1. Ti4Co3IrAs4 (P-43m): hybrid DFT (HSE06) calculated band gap 1.37 eV
2. tetragonal NiRuZr4 (P4/mmm, No. 123): PET-OMat-S (machine-learned potential) shear modulus (Hill average) 47.49 GPa, Young's modulus (Hill average) 126.3 GPa, elastic constant C11 224.3 GPa, elastic constant C12 79.23 GPa, elastic constant C13 85.01 GPa, elastic constant C33 171.3 GPa
3. trigonal Mn3PdPt2 (P3m1, No. 156), spins antiparallel between neighbouring (11-20) planes: DFT (r2SCAN) net magnetic moment 0.00 μB per atom
4. tetragonal pentaerythritol (C5H12O4): SCAN mean electron effective mass 0.82 electron masses
5. trigonal ordered Hg0.75Zn0.25S0.5Te0.5 (P3m1, No. 156), biaxial ε∥ = -1.2%, (0001) plane: OFR2 volume 28.0 Å³ per atom
6. orthorhombic Np2KTe6 (Immm, No. 71), ε_biax = +3% in the (001) plane, all other strains zero: vdW-DF2 (remark: doubtful: the k-mesh, or the interpolation on it, may be too coarse) largest spin moment on one atom 3.446 μB
7. orthorhombic Pt3GeS4 (Pmm2, No. 25), lattice fixed to that of Ni3GeS4: N12 density of states within about 0.2 eV of the Fermi level 0.447 states/eV per atom
8. SiC (P3m1), +2% uniaxial strain along [1-100]: hybrid DFT (HSE06) lattice constant a 3.115 Å, lattice constant c 12.54 Å, density 3.197 g/cm³, mean distance to the nearest neighbour 1.887 Å, shortest distance from C to its first shell of neighbours 1.886 Å, longest distance from C to its first shell of neighbours 1.904 Å [observed: unstrained SiC (phase not stated): density 3.16 g/cm³]
9. tetragonal ZrYN2 (P4/mmm, No. 123): hybrid DFT (HSE06) volume 13.0 Å³ per atom
10. YCu2GeP (I4mm): DFT (PBEsol) formation energy -0.62 eV per atom
11. orthorhombic ordered RbO2I0.25Cl0.75 (Imm2, No. 44), under uniaxial strain of +1% in the [010] direction: DFT (r2SCAN) lattice constant a 6.422 Å, lattice constant b 15.83 Å, lattice constant c 6.494 Å, density 3.538 g/cm³, mean distance to the nearest neighbour 1.974 Å, shortest distance from O to its first shell of neighbours 1.574 Å
12. rhombohedral ordered Sc0.25Al0.75N (R3m, No. 160): DFT (PBEsol) (remark: doubtful) hole mass (harmonic mean over directions) 1.014 m_e